First-principles data

ZrTiFe₂ in P4/mmm
functional: rMS-RPBEl
mean density of states in a window of roughly ±0.2 eV centred on EF: 0.262 states/eV per atom

YCuMo₂O₈ in P1̄
functional: SOGGA
computed electronic band gap: 0.73 eV

MgSn2O5 in Cmcm
functional: DFT-PBEsol
remark: without LO-TO splitting
highest optical phonon frequency at Γ: 729 cm⁻¹

CsKScInCl₆ in R3
functional: r2SCAN+rVV10
mixing energy relative to Cs₂ScInCl₆ and K₂ScInCl₆ in the R3̄ structure: 5.994 meV per atom

CsRbCu₄V₂S₈ in Pm
functional: DFT-HSE06
formation energy from the elements: -0.97 eV atom⁻¹

NbHfTaC3 in Imm2
functional: DFT-r2SCAN
density ρ: 11.69 g/cm³
⟨dNN⟩: 2.248 Å
a-axis length: 3.196 Å
b-axis lattice constant: 4.524 Å
unit cell dimension c: 9.594 Å
mean Nb-site bond distance (CN = 6): 2.263 Å

Sr2ZnCdO2Se2 in Cm
functional: DFT-PBEsol
remark: without LO-TO splitting
highest optical phonon frequency at Γ: 503 cm⁻¹

ZrAuAl in P6₃/mmc
functional: DFT-r2SCAN
formation energy from the elements: -0.66 eV atom⁻¹

Au₂NiSn in P4/mmm
functional: DFT-r2SCAN
mean density of states in a window of roughly ±0.2 eV centred on EF: 0.585 states/eV per atom
⟨vF⟩: 5.646 10⁵ m/s
polarization-averaged intraband plasma energy: 5.928 eV
in-plane Drude plasma frequency: 6.099 eV
Drude plasma frequency for light polarized along c: 5.571 eV
orientation-averaged ρλ product: 9.415 10⁻¹⁶ Ω m²

AgGeP in R3m
functional: DFT-r2SCAN
density ρ: 6.017 g/cm³
⟨dNN⟩: 2.548 Å
a-axis length: 3.538 Å
unit cell dimension c: 16.15 Å
mean Ag-site bond distance (CN = 14): 3.238 Å

mercurous nitrite in P2₁/c, at a pressure of 1.5 GPa
functional: r2SCAN+D4
computed electronic band gap: 2.19 eV

Sr₄Ir₄TlCdSi₂ in I4mm
functional: PET-OMat-S (machine-learned potential)
wavenumber of the lowest-lying optical phonon at the Brillouin zone centre (negative if imaginary): 32.01 cm⁻¹

copper gallium diselenide in I4̄2m
functional: r2SCAN+D4
max. Γ phonon freq. (computed cell): 323.3 cm⁻¹

La₄Ru₄Si₃Ge in I4mm, at a pressure of 1.5 GPa
functional: PBEsol+DMFT
maximum dynamically screened moment of a d shell in the paramagnetic state: 0.060 μB
largest instantaneous d-electron local moment: 1.455 μB
quasiparticle mass renormalisation: 1.044

BaSrSb in P4/nmm
functional: HSE12s+SOC
computed electronic band gap: 0.00 eV

TaSb₂N₃ in P4/mmm
functional: DFT-HSE06
bulk modulus B0: 174 GPa